Computed values

amorphous SiO2 with 4.1 OH per nm², reaction O-H* + HfCp2Cl2 → O-Hf(C5H5)2Cl* + HCl (HfCp2Cl2 = dichlorobis(cyclopentadienyl)hafnium) at a full inhibitor layer of (dimethylamino)trimethylsilane (bound by SiMe3(NMe2) + H* → SiC3H9* + C2H7N; 2.8 per nm²), 1.45 nm² cell | HSE06-D3(BJ)//r2SCAN+rVV10 (remark: not checked against measurements; a higher saddle may lie on the way; one patch of a glass that a learned potential made; the slab has a lower form) | transition-state energy (relative to the separated reactants) 2.55 eV | activation barrier (from the adsorbed state) 3.28 eV | shift of the transition-state energy by the inhibitor (inhibited less uninhibited surface, each at its best site) 3.02 eV
clean Ru(0001) surface, reaction Ru(C6H6)(chd) → Ru(chd)* + C6H6* (Ru(C6H6)(chd) = (benzene)(1,3-cyclohexadiene)ruthenium) at a full inhibitor layer of bis(dimethylamino)dimethylsilane (bound by SiMe2(NMe2)2 → SiC6H17N2* + ½ H2; 1.9 per nm²), A = 1.57 nm² per cell | rev-vdW-DF2//r2SCAN+rVV10 (remark: not checked against measurements; a higher saddle may lie on the way; an unconfirmed saddle; the inhibitors move aside, over an unknown barrier) | transition-state energy (relative to the separated reactants) 0.60 eV | activation barrier (from the adsorbed state) 1.25 eV | shift of the transition-state energy by the inhibitor (inhibited less uninhibited surface, each at its best site) 3.16 eV
amorphous HfO2 film surface with an areal OH density of 6.7/nm², reaction O-H* + Hf(NMe2)4 → O-Hf(NMe2)3* + HNMe2 (Hf(NMe2)4 = tetrakis(dimethylamido)hafnium) at a full inhibitor layer of butylphosphonic acid (bound by BuPO3H2 + OH* → PC4H10O3* + H2O; 3.3 per nm²), less one molecule per cell,, A = 1.19 nm² per cell | r2SCAN+rVV10 (remark: not checked against measurements; one patch of a glass that a learned potential made) | transition-state energy (relative to the separated reactants) -1.02 eV | activation barrier (from the adsorbed state) 0.00 eV | shift of the transition-state energy by the inhibitor (inhibited less uninhibited surface, each at its best site) 1.03 eV
amorphous Al2O3 film surface with an areal OH density of 7.2/nm², reaction [C6H4N3]* + Mo(CO)6 → [C6H4N3]Mo(CO)5* + CO at a full inhibitor layer of benzotriazole (bound by benzotriazole + OH* → C6H4N3* + H2O; 3.6 per nm²), less one molecule per cell,, A = 1.11 nm² per cell | HSE06-D3(BJ)//r2SCAN+rVV10 (remark: not checked against measurements; an unconfirmed saddle; one patch of a glass that a learned potential made; the slab has a lower form) | transition-state energy (relative to the separated reactants) 0.75 eV | activation barrier (from the adsorbed state) 1.58 eV
bare W(110), reaction HfCp(NMe2)3 → C11H22HfN3* + H* (by C-H scission; HfCp(NMe2)3 = (cyclopentadienyl)tris(dimethylamido)hafnium) at a full inhibitor layer of C6H6 (bound by C6H6 → C6H5* + ½ H2; 2.7 per nm²), 1.48 nm² cell | rev-vdW-DF2//r2SCAN+rVV10 (remark: not checked against measurements) | transition-state energy (relative to the separated reactants) 0.74 eV | activation barrier (from the adsorbed state) 1.53 eV | shift of the transition-state energy by the inhibitor (inhibited less uninhibited surface, each at its best site) 3.41 eV
clean TiN (100) facet, reaction C4H9S* + H2O → BuSH + OH* at a full inhibitor layer of butanethiol (bound by BuSH → C4H9S* + ½ H2; 5.6 per nm²), A = 1.78 nm² per cell | optB88-vdW//r2SCAN+rVV10 (remark: r2SCAN+rVV10 missed its lab check on layers' densities and losses) | transition-state energy (relative to the separated reactants) -0.53 eV | reaction energy (from the separated reactants to the adsorbed products) -0.69 eV | reaction energy (from the separated reactants to the separated products) 0.30 eV | reaction energy (from the separated reactants to the separated products, with the surface annealed) 0.12 eV | desorption energy of the gaseous product 0.99 eV
amorphous-phase Si2N2O, reaction Si-O + H2 → Si-H + H-O of one molecule with one Si-O bond, one typical bond, r = 1.65 Å, θ(Si–O–Si) = 115°, nearest neighbors of attacked Si: 1 O and 3 N, of leaving O: 2 Si | r2SCAN on r2SCAN+rVV10 geometries (remark: barely checked against measurements; a learned potential made the glass; probably about 0.2 eV too low, to judge by coupled cluster on molecules) | transition-state energy (relative to the free gas and the empty glass) 3.24 eV | activation barrier (from the molecule's lowest state beside the bond) 2.63 eV
a-Si3N4 with 4.3 NH2/nm² and 4.3 NH/nm², reaction Mo(MeCp)(CO)2(NO) → Mo(MeCp)(CO)(NO)* + CO (Mo(MeCp)(CO)2(NO) = dicarbonyl(methylcyclopentadienyl)(nitrosyl)molybdenum) at a full inhibitor layer of acetic acid (bound by AcOH + NH2* → C2H3O2* + NH3; 4.3 per nm²), A = 1.16 nm² per cell | optB88-vdW//r2SCAN+rVV10 (remark: not checked against measurements; an unconfirmed saddle; its edge-sharing tetrahedra may be unusually reactive; one patch of a glass that a learned potential made; the slab has a lower form) | transition-state energy (relative to the separated reactants) 1.61 eV | activation barrier (from the adsorbed state) 2.68 eV | shift of the transition-state energy by the inhibitor (inhibited less uninhibited surface, each at its best site) 1.34 eV
clean Mo(110) surface, reaction Mo(NtBu)2(NMe2)2 → Mo(NtBu)2(NMe2)* + NMe2* (Mo(NtBu)2(NMe2)2 = bis(tert-butylimido)bis(dimethylamido)molybdenum) at a full inhibitor layer of pyridine (bound by pyridine → C5H4N* + ½ H2; 4.6 per nm²), A = 1.54 nm² per cell | optB88-vdW//r2SCAN+rVV10 (remark: not checked against measurements; from a constrained structure, not a true saddle) | transition-state energy (relative to the separated reactants) 3.57 eV | activation barrier (from the adsorbed state) 4.55 eV | shift of the transition-state energy by the inhibitor (inhibited less uninhibited surface, each at its best site) 7.59 eV
monoclinic ZrO2(-111), hydroxylated (4.5 bridging OH per nm²), reaction O-H* + Hf(NEtMe)4 → O-Hf(NEtMe)3* + HNEtMe (Hf(NEtMe)4 = tetrakis(ethylmethylamido)hafnium), A = 1.33 nm² per cell | HSE06-D3(BJ)//r2SCAN+rVV10 (remark: r2SCAN+rVV10 missed its lab check on barriers) | transition-state energy (relative to the separated reactants) -2.37 eV
clean Cu(111) surface, reaction [C8H17S]* + Ru(tmm)(CO)3 → [C8H17S]Ru(tmm)(CO)2* + CO (Ru(tmm)(CO)3 = tricarbonyl(trimethylenemethane)ruthenium) at a full inhibitor layer of 1-octanethiol (bound by OctSH → C8H17S* + ½ H2; 6.1 per nm²), less one molecule per cell,, A = 1.48 nm² per cell | r2SCAN+rVV10 (remark: not checked against measurements; a structure isn't fully relaxed; from a constrained structure, not a true saddle; other bonds change too) | transition-state energy (relative to the separated reactants) 2.68 eV | activation barrier (from the adsorbed state) 3.26 eV
(111) surface of silicon with one H atop every top-layer Si atom, etch step (*Si)GeBr3 + H(g) → *Si• + GeHBr3(g) (H• breaking the last Ge-Si back bond, from the Ge side), surface area of 1.15 nm² per cell | HSE06-D3(BJ)//r2SCAN+rVV10 (remark: this method missed its lab check on barriers; semilocal DFT tends to lower or remove radicals' barriers; the saddle covers only a later part of the step) | transition-state energy (relative to the separated reactants) 0.05 eV
adsorbate-free Si(001)-(2×1), reaction AsH3(g) → AsH2* + H* (dissociative adsorption; AsH2 goes to the Si atom and H to the Sb atom) at the two atoms of one dimer (bare Si and bare Sb), A = 2.36 nm² per surface cell | RPBE//r2SCAN+rVV10 (remark: r2SCAN+rVV10 missed its lab check on barriers; a barrierless path may exist; a lower path may exist) | transition-state energy (relative to the separated reactants) 0.75 eV | reverse barrier 0.95 eV
bare Co(0001), reaction Ru(EtCp)2 → C14H17Ru* + H* (by C-H scission; Ru(EtCp)2 = bis(ethylcyclopentadienyl)ruthenium) at a full inhibitor layer of aniline (bound by aniline → C6H6N* + ½ H2; 2.0 per nm²), 1.47 nm² cell | r2SCAN+rVV10 (remark: not checked against measurements; the inhibitors move aside, over an unknown barrier) | transition-state energy (relative to the separated reactants) 0.44 eV | activation barrier (from the adsorbed state) 1.31 eV | shift of the transition-state energy by the inhibitor (inhibited less uninhibited surface, each at its best site) 1.05 eV | reaction energy (from the separated reactants to the adsorbed products) -0.89 eV
amorphous Na2Si2O5, reaction Na-O + H2O → Na-OH + H-O of one molecule with one Na-O bond, at one 2.33 Å bond picked as typical, with the attacked Na bonded to 5 O, and the leaving O to 1 Si and 3 Na at angles of 94°, 101° and 113° to the bond | r2SCAN on r2SCAN+rVV10 geometries (remark: barely checked against measurements; a learned potential made the glass; other bonds change too; probably about 0.2 eV too low, to judge by coupled cluster on molecules; the search is unsure in glasses with a metal; the attacked bond doesn't fully break) | transition-state energy (relative to the free gas and the empty glass) 0.70 eV | activation barrier (from the molecule's lowest state beside the bond) 1.41 eV
Si28B24N54C8H10 model of amorphous SiBCN with 8 at.% hydrogen, reaction B-N + H2O → B-OH + H-N of one molecule with one B-N bond, lowest located in a site search for this bond type | rev-vdW-DF2 on r2SCAN+rVV10 geometries (remark: barely checked against measurements; the glass is a bond-switching model; this glass's gap and easiest reactions may be those of defects; probably about 0.2 eV too low, to judge by coupled cluster on molecules; the attacked bond doesn't fully break) | transition-state energy (relative to the free gas and the empty glass) -0.25 eV
silicon-rich amorphous SiN:H containing 13 at.% hydrogen (modeled as Si52N56H16), reaction Si-N + H2O → Si-OH + H-N of one molecule with one Si-N bond, arithmetic mean across 3 typical bonds | PBE0-D3(BJ) on r2SCAN+rVV10 geometries (remark: barely checked against measurements; the glass is a bond-switching model; probably about 0.2 eV too low, to judge by coupled cluster on molecules; many such bonds gave no path; at some sites the attacked bond doesn't fully break) | transition-state energy (relative to the free gas and the empty glass) 1.35 eV
organosilicate glass (SiCOH) with CH2 as a quarter of its bridges (modelled as Si32C16O48H32), reaction Si-O + H2O → Si-OH + H-O of one molecule with one Si-O bond, mean over 3 typical bonds | PBE0-D3(BJ) on r2SCAN+rVV10 geometries (remark: barely checked against measurements; the glass is a bond-switching model; probably about 0.2 eV too low, to judge by coupled cluster on molecules) | transition-state energy (relative to the free gas and the empty glass) 1.51 eV | activation barrier (from the molecule's lowest state beside the bond) 1.99 eV
amorphous SiCN:H with a hydrogen content of 39 at.% (simulation cell Si36N22C28H54), reaction Si-N + HBr → Si-Br + H-N of one molecule with one Si-N bond, one representative 1.77 Å bond, attacked Si coordinated by 1 N and 3 C, leaving N by 3 Si at 113° and 119° to that bond | PBE0-D3(BJ) on r2SCAN+rVV10 geometries (remark: barely checked against measurements; the glass is a bond-switching model; probably about 0.2 eV too low, to judge by coupled cluster on molecules; the highest of 2 saddles) | transition-state energy (relative to the free gas and the empty glass) 0.98 eV
amorphous-phase Al3O3N, reaction Al-N + H2O → Al-OH + H-N of one molecule with one Al-N bond, at one 1.87 Å Al–N bond selected for a low transition-state energy, attacked Al coordinated by 2 O and 2 N, leaving N by 4 Al at 82°, 110° and 156° to that bond | r2SCAN on r2SCAN+rVV10 geometries (remark: barely checked against measurements; a learned potential made the glass; probably about 0.2 eV too low, to judge by coupled cluster on molecules; the search is unsure in glasses with a metal) | transition-state energy (relative to the free gas and the empty glass) 0.54 eV
amorphous Ta2O5 film surface with an areal OH density of 4.7/nm², reaction O-H* + Ru(tmm)(CO)3 → O-Ru(CO)3(tmm·H)* (Ru(tmm)(CO)3 = tricarbonyl(trimethylenemethane)ruthenium) at a full inhibitor layer of ethanol (bound by EtOH + OH* → C2H5O* + H2O; 4.7 per nm²), less one molecule per cell,, A = 1.27 nm² per cell | HSE06-D3(BJ)//r2SCAN+rVV10 (remark: not checked against measurements; one patch of a glass that a learned potential made; the slab has a lower form) | transition-state energy (relative to the separated reactants) 0.71 eV | activation barrier (from the adsorbed state) 1.42 eV | shift of the transition-state energy by the inhibitor (inhibited less uninhibited surface, each at its best site) 0.57 eV | reaction energy (from the separated reactants to the adsorbed products) -0.72 eV
amorphous carbon-doped silicon oxide (SiCOH) with a methyl/Si molar ratio of two thirds (represented by Si27C18O45H54), reaction Si-CH3 + HF → Si-F + CH4 of one molecule with one Si-CH3 bond, for one representative 1.84 Å Si–C bond, attacked Si coordinated by 3 O and 1 C, leaving C by 3 H and 1 Si, at 110°, 111° and 111° to the breaking bond | PBE0-D3(BJ) on r2SCAN+rVV10 geometries (remark: barely checked against measurements; the glass is a bond-switching model; probably about 0.2 eV too low, to judge by coupled cluster on molecules) | transition-state energy (relative to the free gas and the empty glass) 1.62 eV | activation barrier (from the molecule's lowest state beside the bond) 2.00 eV